Computed values

Task: estimate the SG4 result for Sn3Ge2Se10 [P-1].
Answer: theoretical gap between filled and empty levels 0.133 eV

Q: What does DFT (PBEsol) give for In3AlN4 [P3m1]?
A: The theoretical gap between filled and empty levels is 0.020 eV.